trigonal ordered Sn$_{0.6}$Ge$_{0.4}$S$_2$ (space group P-3m1, no. 164) by rVV10 (remark: doubtful) => lattice parameter c 29.03 Å
trigonal Ge$_3$Ga$_3$Sb$_3$SeS$_2$ (space group P31m, no. 157), +2% uniaxial strain along [11-20] by r²SCAN+D3(BJ) => lattice parameter c 7.889 Å, ρ 4.892 g/cm^3, mean NN distance 2.467 Å, shortest Sb–neighbor distance in the first coordination shell 2.598 Å, longest Sb–X distance (X = first-shell neighbor) 2.613 Å, ⟨ε$_⊥$⟩ -0.679 %
tetragonal IrFe$_4$ (space group I4/m, no. 87), +3% uniaxial strain along [110] by r2SCAN meta-GGA => lattice parameter c 2.876 Å, ρ 10.98 g/cm^3, mean NN distance 2.511 Å, shortest Fe–neighbor distance in the first coordination shell 2.500 Å, longest Fe–X distance (X = first-shell neighbor) 3.069 Å, ⟨ε$_⊥$⟩ -0.999 %
Cu2HgSnS4 (space group I-42m), -1.6% uniaxial strain along [100] by r2SCAN meta-GGA => lattice parameter c 11.00 Å, ρ 5.609 g/cm^3, mean NN distance 2.354 Å, shortest S–neighbor distance in the first coordination shell 2.304 Å, longest S–X distance (X = first-shell neighbor) 2.567 Å, ⟨ε$_⊥$⟩ 0.657 %; vs measured: unstrained Cu2HgSnS4 (stannite, I-42m): density 5.646 g/cm³ (300 K, X-ray); unstrained Cu2HgSnS4 (tetragonal, I-42m): c = 10.895 Å
stannite Cu2ZnGeSe4 (space group I-42m), -3.6% uniaxial strain along [100] by r2SCAN meta-GGA => lattice parameter c 11.35 Å, ρ 5.591 g/cm^3, mean NN distance 2.400 Å, shortest Se–neighbor distance in the first coordination shell 2.387 Å, longest Se–X distance (X = first-shell neighbor) 2.466 Å, ⟨ε$_⊥$⟩ 1.384 %; vs measured: unstrained Cu2ZnGeSe4 (stannite, I-42m): a = 5.62, c = 11.06 Å; unstrained Cu2ZnGeSe4 (tetragonal stannite, I-42m): density 5.54 g/cm³ (calculated from X-ray cell)
TaIn2F8 (space group C2/m) by r²SCAN+rVV10 (remark: doubtful: two programs disagree under rVV10) => lattice parameter c 4.977 Å, β (conventional cell) 98.47 degrees
chalcopyrite CdSiAs2 (space group I-42d), +1% biaxial strain in the (100) plane by HSE06 hybrid DFT => lattice parameter c 11.07 Å, ρ 4.974 g/cm^3, mean NN distance 2.444 Å, shortest Cd–neighbor distance in the first coordination shell 2.657 Å, longest Cd–X distance (X = first-shell neighbor) 2.660 Å, out-of-plane strain normal to (100) -0.971 %; vs measured: unstrained CdSiAs2 (chalcopyrite, I-42d): a = 5.884, c = 10.882 Å (298 K), density 5.12 g/cm³ (X-ray density, X-ray diffraction)
MgSnO2 (space group I4mm), -0.5% biaxial strain in the (100) plane by HSE06+D3 => lattice parameter c 9.189 Å, ρ 4.380 g/cm^3, mean NN distance 2.046 Å, shortest O–neighbor distance in the first coordination shell 2.009 Å, longest O–X distance (X = first-shell neighbor) 2.150 Å
tetragonal Au$_2$Ni$_4$MnMgN$_2$ (space group I4/mmm, no. 139), -3% biaxial strain in the (100) plane by r2SCAN meta-GGA (remark: not the ground state) => lattice parameter c 7.793 Å, ρ 10.74 g/cm^3, mean NN distance 2.054 Å, shortest N–neighbor distance in the first coordination shell 1.872 Å, longest N–X distance (X = first-shell neighbor) 2.025 Å, out-of-plane strain normal to (100) 2.914 %
BaCuSn3 (space group I4mm), -1% biaxial strain in the (100) plane by r2SCAN meta-GGA => lattice parameter c 10.90 Å, ρ 6.928 g/cm^3, mean NN distance 2.852 Å, shortest Ba–neighbor distance in the first coordination shell 3.634 Å, longest Ba–X distance (X = first-shell neighbor) 3.863 Å, out-of-plane strain normal to (100) 1.180 %
rhombohedral In$_2$LaRbCl$_6$ (space group R3, no. 146), +1.6% biaxial strain in the (10-10) plane by r2SCAN meta-GGA => lattice parameter c 19.48 Å, ρ 3.049 g/cm^3, mean NN distance 2.886 Å, shortest La–neighbor distance in the first coordination shell 2.775 Å, longest La–X distance (X = first-shell neighbor) 2.833 Å, out-of-plane strain normal to (10-10) -2.140 %
hexagonal Al$_4$MgSr (space group P6/mmm, no. 191), +2% uniaxial strain along [11-20] by r2SCAN meta-GGA => lattice parameter c 7.304 Å, longest Sr–X distance (X = first-shell neighbor) 3.652 Å